SrMgO₂ (No. 62) was studied in PBE0@PBE, where its calculated E_gap equals 5.51 eV.
Within PBE, an arsenic-for-sulfur substitution in a sheet of SnS₂ (tin(IV) sulfide) (1-in-24 replacement) (remark: doubtful) is found to have a work function Φ of 6.31 eV.
Within rSCAN, a niobium-for-titanium substitution in ZrTiNO (No. 160) (14.3% Nb doping) is found to have a density of states within about 0.4 eV of the Fermi energy of 0.376 states/eV per atom.
A neutral N vacancy in γ-Si3N4 (Fd-3m) (28-atom cell) was studied in WC (remark: doubtful), where its total spin magnetic moment of the cell equals 0.291 μB and its maximum spin magnetic moment on a single atom equals 0.090 μB.
Within PBEsol, the (010) face of ordered Na₀.₅Li₀.₅Ga₄ (No. 12) (t_film = 4.2 Å) is found to have a surface energy per unit area of 0.68 J m-2.
The (110) face of SrCd (No. 221) (t_film = 16.9 Å) was studied in PBEsol, where its work function Φ equals 2.90 eV.
Within PBEsol, a bismuth-for-germanium substitution (6-fold site) in C49 hafnium digermanide (25% Bi doping) is found to have a density of states within about 0.4 eV of the Fermi energy of 0.459 states/eV per atom.
Within PBEsol, the (110) face of TiS₂ (titanium(IV) sulfide) (No. 122) (t_film = 9.6 Å) (remark: doubtful: the cells may differ in a second way, such as a distortion that only some of them made, so their differences needn't come from the stated change) is found to have a mean nearest-neighbour distance of 2.242 angstrom, an extent of the slab's atomic coordinates along the surface normal of 7.950 angstrom and a shortest interatomic distance d_min of 2.205 angstrom.
Within PBEsol, a neutral oxygen vacancy defect (next to 2 Si and 1 Zn) in MgZnSi₂O₆ (No. 146) (calculated in a cell of 40 atoms) is found to have a mean radial shift ⟨Δr⟩ of the defect's first neighbours (negative if inward) of -0.199 angstrom and a maximum atomic displacement in the host lattice of 0.703 angstrom.
A neutral yttrium vacancy defect (site 2 of 2) in Y₂TaNbO₈ (No. 5) (calculated in a cell of 24 atoms) was studied in PBEsol (remark: doubtful: the moment doesn't fit the electron count, so bands are partly filled on this k-mesh), where its calculated maximum gap around the Fermi energy equals 3.559 eV and its calculated E_LUMO − E_HOMO equals 0.000 eV.
Measurements on CrI2 (Cmc21) find a formation enthalpy of -159 kJ/mol, or -0.549 eV/atom (orthorhombic). Within PET-OMat-S+D3(BJ) (machine-learned potential), orthorhombic chromium diiodide is found to have a ΔHf of -0.60 eV per atom.
Te substituting for I in KNaI2 (R-3m) (1 in 14) was studied in PBEsol, where its energy of substitution equals 2.74 eV.
Ga2Al2BiAs3 (Fmm2) was studied in PBE, where its calculated E_gap equals 0.32 eV.
ordered Sn₀.₇₅Si₀.₂₅C (No. 215) was studied in r²SCAN, where its V/N equals 14.4 Å^3/atom.
Within PBE, the (100) face of Sr₂MgB₂O₆ (No. 12) (t_film = 12.0 Å) is found to have a surface energy per unit area of 0.86 J m-2.
Within PBE, a neutral N vacancy in ZrNbN2 (P-6m2) (36-atom cell) is found to have a density of states within about 0.4 eV of the Fermi energy of 0.406 states/eV per atom.